DFT results

Crystal & Symmetry & Case & Functional & Remark & Result \\
\hline
Si₂N₂O & Cmc2₁, no. 36 & point defect Ti_Si, net charge -2, spin quantum number 1, approx. C1 local symmetry & DD-PBE0 on HSE06 geometries & this charge is never the stable one; the ground state is unsure & net spin magnetization summed over all N sites 0.19 electrons; net spin magnetization summed over all O sites 0.05 electrons; net spin magnetization summed over all Si sites 0.10 electrons; net spin magnetization summed over all Ti sites 1.66 electrons \\
B4 ZnO & - & Znᵢ-N_O pair, +2 charge state, S = 1/2, symmetry close to C1 & PBEsol on HSE06 geometries & - & net spin magnetization summed over all N sites 0.41 electrons; net spin magnetization summed over all O sites 0.41 electrons; net spin magnetization summed over all Zn sites 0.18 electrons \\
beta-Si₃N₄ & - & point defect Tiᵢ, defect charge 0, spin quantum number 1, point symmetry close to -1 (Ci) & r²SCAN on HSE06 geometries & this charge is never the stable one & net spin magnetization summed over all N sites 0.28 electrons; net spin magnetization summed over all Si sites 0.10 electrons; net spin magnetization summed over all Ti sites 1.62 electrons \\
alpha-quartz SiO₂ & P3₂21, no. 154 & P_Si-N_O pair, -1 charge state, S = 1/2, symmetry close to C1 & r²SCAN on HSE06 geometries & this charge is never the stable one & net spin magnetization summed over all N sites 0.04 electrons; net spin magnetization summed over all O sites 0.45 electrons; net spin magnetization summed over all P sites 0.49 electrons; net spin magnetization summed over all Si sites 0.02 electrons \\
diamond cubic Si & Fd-3m & interstitial N next to interstitial O, charge 0, spin 1/2, about Cs symmetry & PBEsol on HSE06 geometries & this charge is never the stable one & net spin magnetization summed over all N sites 0.01 electrons; net spin magnetization summed over all O sites 0.01 electrons; net spin magnetization summed over all Si sites 0.97 electrons \\